First-principles data

Task: estimate the r2SCAN result for ordered W$_{0.5}$Mo$_{0.5}$O$_3$ in Cmm2, #35 ([001] axis strained uniaxially by -1.5%).
Answer: unit-cell edge length a 10.78 Å, unit cell dimension b 10.81 Å, unit cell dimension c 3.854 Å, density 5.559 g/cm3, average nearest-neighbor distance 1.775 Å and d$_{min}$(Mo–first shell) 1.736 Å

Task: estimate the r2SCAN result for a two-dimensional structure of ordered InTe$_{0.25}$Se$_{0.25}$S$_{0.5}$ (uniaxial strain ε$_{yy}$ = +2%, y in-plane and ⊥ shortest lattice vector).
Answer: calculated E$_g$^dir 1.679 eV

Q: What does PBEsol give for Pb$_2$GeSe$_3$ in P$\bar{3}$m1, #164 (+0.5% isotropic strain within the (10$\bar{1}$0) plane)?
A: The volume is 26.0 Å^3/atom.

Q: What does PBEsol give for NbLaBa$_2$O$_6$ in C2/m, #12 (-1% isotropic strain within the (001) plane)?
A: The unit-cell edge length a is 10.35 Å, the unit cell dimension b is 5.987 Å, the unit cell dimension c is 6.159 Å, the density is 6.357 g/cm3, the average nearest-neighbor distance is 2.171 Å and the d$_{min}$(O–first shell) is 1.993 Å.

Q: What does PBE+SOC give for a two-dimensional structure of GeTe?
A: The conduction band minimum below the vacuum level is 3.39 eV.

Task: estimate the LDA result for SbTe in Fm$\bar{3}$m, #225.
Answer: volume 30.2 Å^3/atom

Q: What does GW (G0W0 from PBE) give for NbBiLi$_2$O$_6$ in R3, #146?
A: The calculated E$_g$^dir is 2.555 eV.

Task: estimate the rVV10 result for GeBiSb3Se7 in P3m1.
Answer: volume 27.8 Å^3/atom

Task: estimate the PBEsol result for ordered Cd$_{0.5}$Zn$_{0.5}$Te in R3m, #160 (+1.12% [1$\bar{1}$00]/[11$\bar{2}$0] shear strain).
Answer: directionally averaged hole effective mass (harmonic mean) 0.162 m₀, E$_{strain}$ 0.239 meV/atom and τ 0.224 GPa

Task: estimate the r2SCAN result for alpha-WO$_3$ in P4/nmm, #129 (-1.5% isotropic strain within the (100) plane).
Answer: E$_{strain}$ 4.938 meV/atom and mean biaxial stress (tension positive) -3.891 GPa

Q: What does WC give for ordered Al$_{0.2}$Ga$_{0.8}$As in I$\bar{4}$, #82?
A: The average electron effective mass is 0.04 m₀.

Task: estimate the optB88-vdW result for Y3TaO7 in C2221.
Answer: directionally averaged hole effective mass (harmonic mean) 1.873 m₀

Q: What does PET-OMat-S (machine-learned potential) give for VWS4 in P-6m2 (remark: doubtful: it includes the strain energy of another functional's geometry)?
A: The ΔH$_f$ is -0.83 eV/atom.

Task: estimate the PBE result for Ru7Co in Im-3m.
Answer: magnetic moment 0.58 μ_B/atom

Q: What does PBE give for ordered Al$_{0.5}$Ga$_{1.5}$O$_3$ in Cm, #8 (+2% isotropic strain within the (010) plane)?
A: The average electron effective mass is 0.26 m₀.

Task: estimate the AM05 result for rock salt LaSb in Fm$\bar{3}$m, #225 (pressurized to 2 GPa).
Answer: mean density of states in a window of roughly ±0.2 eV centred on E$_F$ 0.166 states/eV per atom and mean Fermi speed 5.110 10⁵ m/s

Task: estimate the HSE06+D3(BJ) result for ordered Ge$_{0.5}$Si$_{0.5}$O$_2$ in C222$_1$, #20 (+1% biaxial (010) strain at constant perpendicular cell length).
Answer: calculated band gap E$_g$ 6.30 eV

Task: estimate the PBE result for ReSSe in P$\bar{6}$m2, #187.
Answer: mean density of states in a window of roughly ±0.2 eV centred on E$_F$ 0.853 states/eV per atom

Task: estimate the LDA result for a two-dimensional structure of SnTaS$_3$Se (strained -1% along both in-plane axes).
Answer: mean density of states in a window of roughly ±0.2 eV centred on E$_F$ 0.411 states/eV per atom

Q: What does PBE+D3(BJ) give for WMoS4 in R3m (+3% uniaxial strain along [1-100], other dimensions held)?
A: The average nearest-neighbor distance is 2.407 Å, the d$_{min}$(Mo–first shell) is 2.403 Å and the maximum first-shell Mo–neighbour separation r$_{max}$ is 2.425 Å.

Task: estimate the PET-OMat-S (machine-learned potential) result for Cd3NiS4 in Amm2.
Answer: lowest ω$_{opt}$(Γ) (< 0 if imaginary) 39.82 cm^-1

As measured, GaAs (F-43m) has a bulk modulus of 75.5 GPa (300 K, adiabatic).
Q: What does RPBE give for SC16 GaAs?
A: The B$_0$ is 52 GPa.

Task: estimate the SevenNet-0 (machine-learned potential) result for BaPbZr2O6 in Pmm2.
Answer: ΔH$_f$ -2.86 eV/atom

Task: estimate the PBE+U result for CsKNi2F6 in P4/mmm.
Answer: maximum site-projected spin moment 1.830 Bohr magnetons

As measured, unstrained GaN (β, F-43m) has a band gap of 3.23 eV (300 K, direct).
Task: estimate the HSE06@PBE result for zinc-blende GaN in F-43m (+1% biaxial strain in the (001) plane).
Answer: calculated band gap E$_g$ 2.88 eV

Task: estimate the PET-OMat-S (machine-learned potential) result for GaLi$_3$ in Fm$\bar{3}$m, #225.
Answer: B$_0$ 27 GPa

Task: estimate the MS2 result for AlCuAg in P3m1, #156 ([0001] axis strained uniaxially by +2.4%).
Answer: mean density of states in a window of roughly ±0.2 eV centred on E$_F$ 0.303 states/eV per atom and mean Fermi speed 9.368 10⁵ m/s

Task: estimate the GW (G0W0 from PBEsol) result for GeSi5 in Imm2 (+3.6% shear strain between [100] and [001]).
Answer: calculated E$_g$^dir 1.525 eV

Q: What does PBE+D3(BJ) give for tetragonal SnO (-1.5% isotropic strain within the (001) plane)?
A: The ε$_⊥$ (normal to the (001) plane) is 0.866 %.

Q: What does LDA give for WSSe in P$\bar{3}$m1, #164?
A: The directionally averaged hole effective mass (harmonic mean) is 0.760 m₀.

Task: estimate the LDA result for Al$_7$Cu$_4$CoIr$_4$ in Cmm2, #35 (-0.75% isotropic strain within the (100) plane).
Answer: unit-cell edge length a 5.066 Å, unit cell dimension b 7.864 Å, unit cell dimension c 10.23 Å, density 10.36 g/cm3, average nearest-neighbor distance 2.501 Å and d$_{min}$(Al–first shell) 2.487 Å

Task: estimate the PBEsol result for Li$_3$Na$_3$Cl$_4$I$_2$ in P2/m, #10 (-1.5% isotropic strain within the (100) plane).
Answer: maximum first-shell Cl–neighbour separation r$_{max}$ 2.857 Å and ε$_⊥$ (normal to the (100) plane) 1.072 %